Formula	Space group	System	Functional	Remark	Result
O vacancy with added NH near the interface of SiO2 on the polar faces of 4H-SiC	-	0.7 Å into the amorphous SiO2 from interface 2, the C face, (000-1), of 4H-SiC against SiO2	hybrid DFT (HSE06)	one site in one model; one charge is only metastable; the passivant doesn't stay bonded at the defect; this method missed its lab check	transition level above valence band of 4H-SiC (+2/+1) -1.35 eV
monoclinic HfO$_2$	-	C–Si defect pair ($\mathrm{C_{O}}$–$\mathrm{Si_{Hf}}$), charge -1, spin 1/2, on the O site with 4 Hf at a mean 2.20 Å, about C1 symmetry, nucleus: Hf with 6 O at 2.02 to 2.31 Å and 1 C at 2.33 Å, 2.33 Å from the atom with the most spin	r2SCAN on HSE06 geometries	this charge is never the stable one; the isotropic part lacks core polarization	isotropic ¹⁷⁷Hf hyperfine coupling a 4.02 MHz; axial ¹⁷⁷Hf hyperfine coupling b (A∥ = a + 2b) 2.62 MHz
amorphous multicomponent oxide with In, Ga and Zn cations in a mole ratio of 10:1:1	-	O atom (bonded to 2 In and 1 Ga; 3.41 Å from the defect) at interstitial H (charge +1; as a hydroxyl; nearest metals In at 2.5 Å, In at 2.6 Å, In at 2.6 Å, In at 2.8 Å and In at 3.1 Å)	DFT (r2SCAN)	such values missed their lab check; a learned potential made the glass; includes a lasting rearrangement of the glass	quadrupole coupling C_Q of ¹⁷O 5.06 MHz; field-gradient asymmetry η 0.88
2H-WS$_2$ (P63/mmc) substitutionally doped with hafnium to 7.7×10²⁰ cm⁻³ (4.17% of the tungsten sites)	-	bulk layered crystal, periodic array of neutral dopants, at the undoped r2SCAN+rVV10 lattice, site symmetry -6m2	r2SCAN+rVV10	not checked against measurements	mean nearest-neighbor distance of Hf 2.489 Å; displacement of Hf from the lattice site 0.00 Å; mean nearest-neighbor distance of the replaced atom in the undoped host 2.409 Å
4H-SiC (P63mc) with Be on 6.25% of the C sites (3.0×10²¹ cm⁻³)	-	periodic array of neutral dopants, site beside 4 Si (quasi-cubic), at the undoped r2SCAN lattice, site symmetry 3m, no spin-orbit coupling	TASK on r2SCAN geometries	not checked against measurements; another form is close in energy, and other methods may prefer it; the valence band edge is ill-defined	calculated mean energy of the second-lowest majority-spin impurity band in the gap (above the valence band edge) 0.94 eV; calculated bottom of the second-lowest majority-spin impurity band in the gap (above the valence band edge) 0.48 eV; calculated top of the second-lowest majority-spin impurity band in the gap (above the valence band edge) 2.26 eV; filling of the second-lowest majority-spin impurity band in the gap 81 %; share on Be of the second-lowest majority-spin impurity band in the gap 29 %; share on Be's neighbors of the second-lowest majority-spin impurity band in the gap 31 %
cubic BAs	-	C–Si defect pair ($\mathrm{C_{As}}$–$\mathrm{Si_{B}}$), charge 0, atom: As with 3 B at 2.05 to 2.08 Å and 1 Si at 2.33 Å, 2.3 Å from the defect	HSE06 ΔSCF on r2SCAN geometries	such values missed their lab check; one k-point can split like atoms by about 0.3 eV	core-level As 3d binding-energy shift (relative to the perfect crystal) 0.14 eV
cubic Ru	Fm$\bar{3}$m	in uniaxial strain normal to (111), lateral lattice held	DFT (r2SCAN)	run without spin, though a magnetic state lies lower at the highest stress	stiffness of the softest long-wavelength acoustic wave (at 3% tensile strain) 110.2 GPa
InP (F-43m) with Ca replacing 3.12% of the In atoms (6.1×10²⁰ cm⁻³)	-	periodic array of neutral dopants, at the undoped r2SCAN+rVV10 lattice, no spin-orbit coupling	DFT (r2SCAN)	not checked against measurements	dopant scattering potential for holes (rms matrix element times cell volume, between states 0.53 Å⁻¹ apart and 0.23 eV from the band edge) 48 eV Å³
reaction Ir(C2H4)2(acac)* → Ir(C2H4)2* + acac* on Ir(211) precovered with 2.2 Si per nm²	-	1.82 nm² cell, acac: acetylacetonate	rev-vdW-DF2	this method missed its lab check on clean surfaces' barriers; the clean surface's value is doubtful; it binds differently on the clean surface	energy of the transition state less that on the clean surface, both relative to the gas 0.08 eV
pristine Pd(111)	-	surface Pd atom (bonded to 9 Pd, and to Cl of the adsorbate; level with the adsorbate-free surface's top heavy atom; one of 2 alike) beside reacted HCl (split into Cl (on Pd) and H (on Pd)), coverage 0.95 per nm²	r2SCAN ΔSCF on r2SCAN+rVV10 geometries	other products may be lower	core-level Pd 3d5/2 binding energy (from the Fermi level, calibrated to one measured line) 335.03 eV; core-level Pd 3d5/2 binding-energy shift (relative to the substrate's own line) -0.05 eV; initial-state part of the Pd 3d5/2 shift (relative to the substrate's own line) -0.16 eV; final-state (screening) part of the Pd 3d5/2 shift (relative to the substrate's own line) 0.11 eV
dissociation of adsorbed HI into adsorbed H and I on the Si-terminated (112) surface of tetragonal WSi$_2$ at an initial chlorine coverage of 4.8 atoms/nm²	-	1.24 nm² cell	rev-vdW-DF2	this method missed its lab check on clean surfaces' barriers	activation barrier from the adsorbed reactant 0.34 eV; energy of the transition state less that on the clean surface, both relative to the gas 0.50 eV
a-GaZnO (Ga:Zn = 1:1)	-	Zn atom (neighbours O at 1.86, 1.90, 1.99 and 2.21 Å; nearest metal Zn at 2.68 Å; 2.4 Å from the defect) at interstitial H (charge +1; as a hydroxyl; nearest metals Zn at 2.4 Å, Zn at 2.4 Å, Zn at 2.4 Å, Zn at 2.7 Å and Ga at 2.7 Å)	r2SCAN ΔSCF	not checked against measurements; a learned potential made the glass; without the cell's charged background, about 0.2 eV higher per unit of positive charge	core-level Zn 2p binding-energy shift (relative to its element's mean in the defect-free film) 0.23 eV
bare α-quartz SiO2(0001), closed by siloxane bridges	-	etch step (*O)2SiF2 + HF(g) + NH3(g) → (*O)SiF3 + *OH + NH3(g) (HF breaking the Si-O back bond, with NH3 as the proton's relay; once the site has reacted with 2 HF), 1.44 nm² cell	rev-vdW-DF2//r2SCAN+rVV10	not checked against measurements	co-adsorption energy of both molecules before reaction (negative if bound) -1.07 eV; reaction energy (from the separated reactants to the separated products) -0.32 eV; reaction energy (from the separated reactants to the separated products, at the best site found) -0.55 eV; reaction energy (from the separated reactants to the adsorbed products, before desorption) -1.12 eV
reaction Sc(Me-amd)Cp2* → Sc(CH3NC(CH3)NCH2)Cp2* + H* on Al/Sc-terminated Al3Sc(111) precovered with 15.3 Al per nm²	-	2.03 nm² cell, Me-amd: N,N'-dimethylacetamidinate	RPBE//rev-vdW-DF2	the surface itself rearranges; the layer rearranges into a higher form than its reference, and a lower one may exist; only an estimate, as no saddle converged	energy of the transition state relative to the gas-phase reactant 1.79 eV
Si2N2O	Cmc21	C on N's site next to N on O's site, charge +2, C1 symmetry, atom: the defect's C, with 1 N and 2 Si as neighbours	DFT (r2SCAN)	-	on-site force constant (stiffest axis, with all other atoms held) 56.2 eV/Å²; on-site force constant (middle axis, with all other atoms held) 22.7 eV/Å²; on-site force constant (softest axis, with all other atoms held) 11.2 eV/Å²
amorphous multicomponent oxide with In, Ga and Zn cations in a mole ratio of 2:1:1	-	O atom (bonded to 1 In, 1 Ga and 1 Zn; 3.45 Å from the defect) at interstitial H (charge -1; as a hydroxyl; nearest metals Zn at 2.6 Å, In at 2.7 Å, In at 3.0 Å, In at 3.1 Å and In at 3.1 Å)	LAK on r2SCAN geometries	such values missed their lab check; a learned potential made the glass; metals trap two of the electrons, and in HSE06 such forms are almost never as stable as charge +1; includes a lasting rearrangement of the glass	quadrupole coupling C_Q of ¹⁷O 4.95 MHz
a shorted capacitor of polar (Pca21) ZrO2 (111) between Ru(0001) electrodes	-	6 cation planes thick, hcp Ru strained to fit the film, abrupt single-domain model, polarization counted from cubic fluorite, with 1/2 O added for each outermost cation at its top interface, polarized toward the top interface, at the interface that the polarization points away from	r2SCAN+rVV10	not checked against measurements	areal density of contacts from the film's O to the electrode's Ru 10.9 per nm²; shortest length of contacts from the film's O to the electrode's Ru 1.97 Å; mean length of contacts from the film's O to the electrode's Ru 2.17 Å; areal density of contacts from the film's Zr to the electrode's Ru 30.6 per nm²; shortest length of contacts from the film's Zr to the electrode's Ru 2.98 Å; mean length of contacts from the film's Zr to the electrode's Ru 3.42 Å
pyridine adsorbed on fluorinated α-Al2O3(1-102), with 8.2 terminal F and 8.2 bridging F per nm²	-	coverage 0.82 per nm², intact	r2SCAN+rVV10	the surface is metastable, as it has a lower form; a bond of the surface opens	net Bader charge on the adsorbate 0.10 e; vacuum level shift on adsorption -2.79 eV
gas-phase dissociative electron attachment e⁻ + CrO2Et2 → CrO2Et + C2H5⁻	-	-	CCSD(T)//ωB97X-D3(BJ)	not checked against measurements; some of this molecule's thresholds have a large triples correction	thermochemical threshold energy at 0 K 2.33 eV
Pd at the bcc Mo Σ9 (221)[1$\bar{1}$0] symmetric tilt GB	-	substituting on the most compressed Mo site, one solute atom per 0.89 nm²	DFT (r2SCAN)	this method missed its lab check	segregation energy from a substitutional site in bulk Mo (negative if bound) -1.51 eV
the aqueous cleavage of the Ta-N bond of TaO(OH)2-NHTaO(OH)2 (a cluster model of the oxidised surface of a nitride of Ta) by HF	-	3 further explicit waters, etchant at 1 mol/L, a path on which the metal first binds the new group	ωB97M-V/SMD//B3LYP-D4	this method missed its lab check; includes the metal's uptake of water; the metal may hold too few waters; forms with a further bridge, which can be much lower, were left out	electronic energy of the first transition state relative to the separated reactants (Ta-F forms and H transfer) -165.7 kJ/mol; electronic energy of the intermediate relative to the separated reactants (with the bond whole and a new group other than water on the metal) -230.7 kJ/mol; electronic energy of the second transition state relative to the separated reactants (Ta-N breaks and H transfer) -180.4 kJ/mol
gaseous Zn(dmp)2	-	name: bis(3-dimethylaminopropyl)zinc	binary-encounter-Bethe (BEB) theory on G0W0 levels//ωB97X-D3(BJ)	not checked against measurements	total electron-impact ionization cross section at 50 eV 34.7 Å²; total electron-impact ionization cross section at 70 eV 37.1 Å²; total electron-impact ionization cross section at 100 eV 36.5 Å²; total electron-impact ionization cross section at 200 eV 29.7 Å²; total electron-impact ionization cross section at 500 eV 18.0 Å²; total electron-impact ionization cross section at 1000 eV 11.1 Å²
a-InGaO (In:Ga = 1:2)	-	O atom (bonded to 3 In and 1 Ga; 3.22 Å from the defect) at interstitial H (charge +1; as a hydroxyl; nearest metals Ga at 2.3 Å, In at 2.4 Å, In at 2.6 Å, Ga at 2.7 Å and In at 2.9 Å)	DFT (r2SCAN)	such values missed their lab check; a learned potential made the glass; the sign means little, as η is near 1	quadrupole coupling C_Q of ¹⁷O 1.54 MHz; field-gradient asymmetry η 0.95
W	-	Pd-vacancy complex ($\mathrm{Pd_{W}}$–$\mathrm{V_{W}}$), in the lowest form on its migration path	DFT (r2SCAN)	the same calculation in PBEsol missed its lab check	lowest principal value of the elastic dipole (positive if it expands the crystal) -15.5 eV; middle principal value of the elastic dipole (positive if it expands the crystal) -12.5 eV; highest principal value of the elastic dipole (positive if it expands the crystal) -12.5 eV
Ti(CH3NCH2)(N(CH3)2)3 adsorbed on Si/Ti-terminated C54-TiSi2(131) (axes a < b < c)	-	-	RPBE//rev-vdW-DF2	the same calculation in rev-vdW-DF2 missed its lab check	formation energy (against Ti(s), CH4(g), NH3(g) and H2(g)) 7.75 eV
reaction Al(dmap)Cl* → AlCl* + dmap* on Al/Cu-terminated θ-CuAl2(101)	-	dmap: 1-dimethylamino-2-propoxide	harmonic transition-state theory on rev-vdW-DF2	this method missed its lab check on barriers	log10 of the forward rate constant in s⁻¹ (200 °C) -0.3; log10 of the forward rate constant in s⁻¹ (300 °C) 2.1; log10 of the forward rate constant in s⁻¹ (400 °C) 3.9; log10 of the backward rate constant in s⁻¹ (300 °C, per site at unit coverages) 6.7
reaction 5 Mo((CH3)3CN)2(N(CH3)2)2(g) + Si3H8(g) → Mo5Si3(s) + 10 CH3C(CH2)CH3(g) + 20 HCN(g) + 29 H2(g)	-	-	ωB97M-V with measured sublimation enthalpies and rev-vdW-DF2's formation energy of the solid	this method missed its lab check	reaction enthalpy at 298 K 25.06 eV
Ti diffusion along the Σ19 (331)[1-10] symmetric tilt grain boundary in fcc Al	-	-	DFT (PBEsol)	the same calculation in r2SCAN missed its lab check	segregation energy from its most stable site in bulk Al (negative if bound) -0.03 eV
gas-phase dissociation Co(CO)2(NO)(thf)⁺ → Co(CO)2(thf) + NO⁺	-	thf: tetrahydrofuran	ωB97M-V//ωB97X-D3(BJ)	not checked against measurements; far from the other functionals; spin-contaminated	dissociation energy at 0 K 4.68 eV
HfZrO$_4$	Pc	La–Sc defect pair ($\mathrm{La_{Zr}}$–$\mathrm{Sc_{Hf}}$), polar orthorhombic phase, Hf and Zr in alternate (001) planes, charge -1, spin 1/2, about C1 symmetry, nucleus: O with 1 O at 2.09 Å, 1 Sc at 2.09 Å, 1 Zr at 2.09 Å and 1 La at 2.31 Å, with the most spin	PBEsol on HSE06 geometries	this charge is never the stable one	isotropic ¹⁷O hyperfine coupling a -40.5 MHz; axial ¹⁷O hyperfine coupling b (A∥ = a + 2b) -72.2 MHz; quadrupole coupling eQVzz/h of ¹⁷O -7.15 MHz; net spin on the atom (in its Voronoi cell) 0.456 electrons
amorphous In-Zn oxide (In:Zn = 1:2)	-	Zn atom (neighbours O at 1.87, 1.95 and 2.14 Å; H at 1.57 Å; nearest metal Zn at 2.82 Å; 1.57 Å from the defect) at interstitial H (charge -1; as H on metal; nearest metals Zn at 1.6 Å, In at 1.9 Å, Zn at 2.1 Å, Zn at 2.6 Å and Zn at 3.2 Å)	LAK on r2SCAN geometries	such values missed their lab check; a learned potential made the glass; usually not the lowest form at this charge	quadrupole coupling C_Q of ⁶⁷Zn 33.2 MHz; field-gradient asymmetry η 0.79
InP	-	S–H defect pair ($\mathrm{S_{P}}$–$\mathrm{H_{i}}$), charge 0, C3v symmetry, local vibrational mode: the 2nd highest of 4 found about its light atoms, a bend or wag of H across its bond to In, 2-fold degenerate	DFT (r2SCAN)	the structure may be metastable in r2SCAN	harmonic wavenumber 705 cm-1; harmonic wavenumber (64-site cell, one k-point) 737 cm-1; harmonic wavenumber (D in place of the defect's H) 509 cm-1